Computed values

| Formula | Space group | System | Theory | Remark | Result | experiment |
|---|---|---|---|---|---|---|
| ordered In0.75Ga0.25Se | R3m, no. 160 | +2% equibiaxial strain in (0001) | GW (G₀W₀@r²SCAN) | - | calculated direct gap Eg,dir 0.959 eV | - |
| Pb2CdSnTe4 | R3m, no. 160 | uniaxial ε_[0001] = -1.5%, ε⊥ = 0 | TPSS | - | calculated direct gap Eg,dir 0.603 eV | - |
| C20H14N2S6 | P21/c, no. 14 | under an applied pressure of 4.5 GPa | r²SCAN+D3(BJ)-ATM | doubtful: the cell isn't fully relaxed | calculated direct gap Eg,dir 0.585 eV | - |
| C4H20Al4Cl2P2O6 | P-1, no. 2 | - | LC-ωPBE | - | calculated direct gap Eg,dir 8.187 eV | - |
| LiYTi2O6 | R3, no. 146 | uniaxially strained by +1% along [11-20] | PBEsol0 | - | calculated direct gap Eg,dir 5.535 eV | - |
| wurtzite GaAs | - | -3% equibiaxial strain in (11-20) | LDA+SOC | - | calculated direct gap Eg,dir 0.232 eV | unstrained GaAs (zincblende, F-43m): band gap 1.43 eV |
| RbZn2I5 | C2, no. 5 | - | SOGGA | - | calculated direct gap Eg,dir 3.016 eV | - |
| CaY2ZrO6 | R3, no. 146 | +2.25% shear, axes [0001] and [11-20] | HSE06 | - | calculated direct gap Eg,dir 6.423 eV; ΔE vs. the undeformed cell 1.466 meV/atom; shearing stress (τ) 1.487 GPa | - |
| GeAs4STe6 | P-3m1 | +1.5% biaxial strain in the (0001) plane, other dimensions held | rev-vdW-DF2 | - | calculated direct gap Eg,dir 0.321 eV | - |
| BiAlBr6 | R-3 | - | HSE06 | - | calculated direct gap Eg,dir 3.453 eV; median energy of optical excitations 5.761 eV | - |
| SrTa4O11 | P6322, no. 182 | under an applied pressure of 16 GPa | ωB97X | - | calculated direct gap Eg,dir 10.63 eV | - |
| BaPdO3 | P63mc, no. 186 | keeping the CaPdO3 lattice | HSE06 | - | calculated direct gap Eg,dir 3.658 eV | - |
| Ti3SnO8 | P2 | - | r²SCANh | - | calculated direct gap Eg,dir 3.858 eV | - |
| SrN6 | P21/m | +1% uniaxial strain along [100] | HSE06 | - | calculated direct gap Eg,dir 5.193 eV; median energy of optical excitations 7.122 eV | - |
| C6H16Cu2N2O12 | P-1, no. 2 | under an applied pressure of 1.5 GPa | rev-vdW-DF2 | - | calculated direct gap Eg,dir 0.432 eV | - |
| Cu2CdGeS3Te | Cm, no. 8 | - | evGW0@r²SCAN | - | calculated direct gap Eg,dir 0.827 eV | - |